Calculated properties

compound; symmetry; measured; functional; remark; bulk modulus K [GPa]
AlSc₆LaN₈; C2/m, #12; -; PET-OMAD-S (machine-learned potential); -; 184
Ir₆CrSc; P4/mmm, #123; -; PBEsol; -; 310
PtNi₃Ta₈; Ibam, #72; -; PET-OMat-S (machine-learned potential); -; 212
LiYbSe2; R-3m; -; BEEF-vdW; -; 45
rock-salt ZrN; Fm-3m; bulk modulus = 248 GPa; PBEsol; -; 271
H₅NCl₂; Imm2, #44; -; SevenNet-l3i5+D3(BJ) (machine-learned potential); -; 17
Zn₅PbSe₆; P3m1, #156; -; SevenNet-0 (machine-learned potential); -; 50
Co₄Sc₅Ge; P4/mmm, #123; -; r2SCAN; -; 97
B₄P₃As; Amm2, #38; -; GFN1-xTB (tight binding); -; 160
C₆H₁₂Cl₂HgN₄S₃; P-1, #2; -; SevenNet-0+D3(BJ) (machine-learned potential); -; 18
In₃YLa₂Se₆; C2/m, #12; -; r2SCAN; -; 38
GaSc; Pnma, #62; -; MACE-MPA-0 (machine-learned potential); -; 74
MoTaTi₄Zr₂Ge₄; I4mm, #107; -; r2SCAN; -; 154
Bi₂Cs; Fd-3m, #227; -; r2SCAN; -; 31
NbTa₄CrGe₆; P2/m, #10; -; PET-OMat-S (machine-learned potential); -; 109
Al₃Ni₂Cr; P4/mmm, #123; -; PET-OMat-S (machine-learned potential); not the ground state; 145